With r²SCAN+rVV10, we obtain for triclinic C22H18N4O6 in P-1 a hole mass m_h at 14 degrees from [011] of 3.6 m₀, a hole mass m_h at 24 degrees from [11−1] of 6.5 m₀ and a hole mass m_h at 35 degrees from [101] of 11 m₀.

Calculations on hexagonal CaIr6Ge3Si in P-6m2 with r2SCAN meta-GGA yield a 5d orbital population per Ir atom (occupied states) of 8.1, a normalized first moment of the occupied Ir 5d projected density of states about E_F of -3.19 eV, a 4s orbital population per Ge atom (occupied states) of 1.4, a normalized first moment of the occupied Ge 4s projected density of states about E_F of -9.67 eV, a 4p orbital population per Ge atom (occupied states) of 2.9 and a normalized first moment of the occupied Ge 4p projected density of states about E_F of -4.39 eV.

With r²SCAN+U shifted to the HSE06 gap, we obtain for Mn3Fe(PO4)4 in Cm a long-wavelength limit of the optical refractive index n_∞ of 1.87, an ion-clamped dielectric constant of 3.51, an optical constant n at 589 nm of 1.94, a long-wavelength birefringence of 0.101, a Δn(589 nm) of 0.123 and an Abbe value of 13.

Calculations on tetragonal Ca2Cu4AlGe3 in P-4m2 with r2SCAN meta-GGA yield a reflectance at 450 nm of 38 %, a reflectance at 550 nm of 54 %, a reflectance at 633 nm of 56 % and a reflectance at 650 nm of 57 %.

Calculations on Ti5MnRu6 in Immm with r2SCAN meta-GGA yield a 3d orbital population per Ti atom (occupied states) of 2.8, a normalized first moment of the occupied Ti 3d projected density of states about E_F of -2.54 eV, a 3d orbital population per Mn atom (occupied states) of 5.5, a normalized first moment of the occupied Mn 3d projected density of states about E_F of -2.82 eV, a 4d orbital population per Ru atom (occupied states) of 7.4 and a normalized first moment of the occupied Ru 4d projected density of states about E_F of -2.72 eV.

Calculations on tetragonal MnSi2 in P4/mmm with r2SCAN meta-GGA yield a density ρ of 4.81 g/cm^3. In experiments on MnSi2 (phase not stated), the density is 5.24 g/cm³ (286 K).

Calculations on orthorhombic Na2BiCrF8 in Cmmm with r²SCAN+U yield a μ_0M_s of 0.20 T.

With r²SCAN+U+rVV10, we obtain for Cs2NiCl6 in Fm-3m a hull distance of 89 meV per atom and a density ρ of 3.53 g/cm^3.

With r²SCAN+U, we obtain for monoclinic Sr2NiF8 in C2/m a hole mass parallel to the c-axis of 1.6 m₀.

Calculations on potarite (PdHg) in P4/mmm with r2SCAN meta-GGA yield a formation energy from the elements of -0.23 eV/atom. In the lab, it shows a formation enthalpy of -11.3 kcal/mol.

Calculations on orthorhombic Ba2RhPtBi4 in Amm2 with r²SCAN+rVV10 yield an absorption cross section per unit volume of a small sphere in water from 400 to 700 nm of 20 μm²/μm³ and an absorption cross section per unit volume of a small sphere in water from 700 to 1350 nm of 7.5 μm²/μm³.

With r²SCAN+U+rVV10 shifted to the HSE06 gap, we obtain for hexagonal Rb3Mo2Cl9 in P63/mmc a long-wavelength limit of the optical refractive index n_∞ of 1.85, an ion-clamped dielectric constant of 3.42, an optical constant n at 589 nm of 1.90, a long-wavelength birefringence of 0.029, a Δn(589 nm) of 0.037 and an Abbe value of 24.

With GW (G₀W₀@r²SCAN), we obtain for monoclinic NaBN2H6 in P21/c a calculated bandgap energy of 7.75 eV.

With r²SCAN+U+rVV10 shifted to the HSE06 gap, we obtain for orthorhombic V3O7 in Pmmn a long-wavelength limit of the optical refractive index n_∞ of 2.25, an ion-clamped dielectric constant of 5.04, an optical constant n at 589 nm of 2.47, a long-wavelength birefringence of 0.277, a Δn(589 nm) of 0.482 and a photon energy hν at the 1 per micron onset of direct absorption of 2.43 eV.

With r²SCAN+rVV10, we obtain for monoclinic Cs4ZnS3 in P21/c a Bader volume averaged over Cs sites of 40.3 Å3, a Bader volume averaged over Zn sites of 15.5 Å3 and a Bader volume averaged over S sites of 39.3 Å3.

With r²SCAN+rVV10, we obtain for Cs3Ge2Cl9 in P3m1 a conduction-band effective mass parallel to the ab plane of 2.3 m₀ and an electron effective mass along the c axis of 0.84 m₀.

With r2SCAN meta-GGA, we obtain for TiTa3Ru4 in Pmmm a titanium 3d density of states at the Fermi energy per eV per titanium atom of 0.71, a tantalum 5d density of states at the Fermi energy per eV per tantalum atom of 0.97 and a ruthenium 4d density of states at the Fermi energy per eV per ruthenium atom of 0.67.

With r2SCAN meta-GGA, we obtain for hexagonal PdGe in P63/mmc a Pd–Ge nearest-neighbor distance of 2.56 Å.

With r2SCAN meta-GGA, we obtain for orthorhombic UCm2N4 in Pbam a U–N nearest-neighbor distance of 2.07 Å and a minimum Cm–N interatomic distance of 2.37 Å.

Calculations on monoclinic CaPtCl6 in C2/c with r²SCAN+rVV10 yield a SOC-corrected cohesive energy of 3.41 eV/atom.

Calculations on hexagonal Cs2OsO3 in P63/mmc with HSE06 hybrid DFT yield a calculated bandgap energy of 3.20 eV.

Calculations on orthorhombic UReB4 in Cmmm with r2SCAN meta-GGA yield a principal EFG component V_zz at the Re site of 6.31 ×10²¹ V/m², a (V_xx − V_yy)/V_zz at the Re site of 0.45, a size of the Re NMR quadrupolar coupling C_Q of 296 MHz and a frequency of the uppermost Re NQR line of 85.6 MHz.

Calculations on monoclinic Ti2Se3 in P21/m with r2SCAN meta-GGA yield an electronic density of states at the Fermi level N(E_F) of 0.40 per eV per atom.

Calculations on rhombohedral U2SeS in R-3m with r2SCAN meta-GGA yield a Re(ε) at 633 nm of -3.3 and an imaginary part of the dielectric constant at a wavelength of 633 nm of 13.

With r2SCAN meta-GGA, we obtain for hexagonal Sr2PdAuAs2 in P-6m2 an average net Bader charge per Sr atom of 1.46 e, an average net Bader charge per Pd atom of -0.62 e, an average net Bader charge per Au atom of -0.69 e and an average net Bader charge per As atom of -0.80 e.

Calculations on Sc2ZrCu4Si4 in Immm with r2SCAN meta-GGA yield a Bader volume averaged over Sc sites of 10.6 Å3, a Bader volume averaged over Zr sites of 14.8 Å3, a Bader volume averaged over Cu sites of 13.6 Å3 and a Bader volume averaged over Si sites of 18.1 Å3.

Calculations on La2ZnSn2 in C2/m with r2SCAN meta-GGA yield a Bader volume averaged over La sites of 25.4 Å3, a Bader volume averaged over Zn sites of 22.8 Å3 and a Bader volume averaged over Sn sites of 34.6 Å3.

With r2SCAN meta-GGA, we obtain for rhombohedral Na3Y3PaS8 in R-3m an effective mass of electrons of 1.00 m₀.

With r2SCAN meta-GGA, we obtain for rhombohedral SrLa2Pt9 in R-3m an absorption cross section per unit volume of a small sphere in water from 400 to 700 nm of 15 μm²/μm³ and an absorption cross section per unit volume of a small sphere in water from 700 to 1350 nm of 4.6 μm²/μm³.

Calculations on monoclinic La8In2Al in C2/m with r2SCAN meta-GGA yield an electronic density of states at the Fermi level N(E_F) of 0.95 per eV per atom.

With r2SCAN meta-GGA, we obtain for YbCdSn in P-62m an incompressibility of 53 GPa.

Calculations on triclinic C18H22N2O4 in P-1 with r²SCAN+rVV10 yield a hull distance of 138 meV per atom, an E_coh of 4.85 eV/atom and a density ρ of 1.42 g/cm^3.